Computed values

amorphous indium-gallium oxide (1:2 In:Ga), O atom (neighbours Ga at 1.87 Å (which has 4 O), In at 2.08 Å (5 O), In at 2.11 Å (5 O)), quenched structure 8, no defects, broadening of 1 eV, energy axis shifted so the ZnO peak matches experiment by r2SCAN with half a core hole (remark: such values missed their lab check; a learned potential made the glass) -> position of the 5th of 5 absorption peaks at the O K edge 543.5 eV
amorphous indium-gallium oxide (1:1 In:Ga), O atom (neighbours In at 2.03 Å (which has 5 O), In at 2.09 Å (6 O), In at 2.12 Å (5 O)), quenched structure 5, no defects, broadening of 1 eV, energy axis shifted so the ZnO peak matches experiment by LAK with a full core hole on r2SCAN geometries (remark: such values missed their lab check; a learned potential made the glass) -> position of the 5th of 5 absorption peaks at the O K edge 546.5 eV
amorphous InGaZnO_x (In/Ga/Zn molar ratio 5/1/6), O atom (neighbours Zn at 1.94 Å (which has 4 O), Zn at 2.08 Å (5 O), In at 2.12 Å (6 O)), quenched structure 7, no defects, broadening of 1 eV, energy axis shifted so the ZnO peak matches experiment by r2SCAN with half a core hole (remark: such values missed their lab check; a learned potential made the glass) -> position of the 5th of 5 absorption peaks at the O K edge 546.5 eV
amorphous InGaZnO_x (In/Ga/Zn molar ratio 2/1/1), O atom (neighbours Ga at 1.85 Å (which has 4 O), Zn at 1.91 Å (4 O), In at 2.23 Å (5 O), In at 2.24 Å (6 O); 3.13 Å from the defect) at an O vacancy (charge +2; the missing O was bonded to 1 In and 2 Ga; nearest metals Ga at 1.7 Å, Ga at 2.2 Å, In at 2.3 Å, Zn at 3.1 Å and In at 3.3 Å), spectral broadening 1 eV, measured ZnO peak used as the energy calibration standard by r2SCAN with a full core hole (remark: such values missed their lab check; a learned potential made the glass; includes a lasting rearrangement of the glass) -> position of the 5th of 5 absorption peaks at the O K edge 546.6 eV